DFT results

HgAu2Se2 (space group Cmce, orthorhombic); DFT-r2SCAN; volumetric mass density: 9.10 g/cc; E_compound − E_competing phases: -2 meV atom⁻¹; energy of cohesion: 2.63 eV per atom
beta-niobium hemicarbide; DFT-PBE; bulk modulus B_0: 240 GPa
trisilver phosphate (Ag3PO4) (space group Ccc2, orthorhombic); DFT-r2SCAN; magnetic moment per atom: 0.00 μ_B/atom
Ti2Ge3B2O13 (space group C2, monoclinic); DFT-PBE; volume: 30.7 Å³/atom
LuCu3S3 (space group R-3, rhombohedral); DFT-r2SCAN; volume: 17.0 Å³/atom
HgZrTe2 (space group P6_3/mmc, hexagonal); DFT-r2SCAN; bulk modulus B_0: 17 GPa
CsCrWCl6 (space group Cm, monoclinic); DFT-HSE06; volume: 33.4 Å³/atom
BaYTa2N5 (space group P4/mmm); DFT-HSE06; theoretical E_gap: 0.00 eV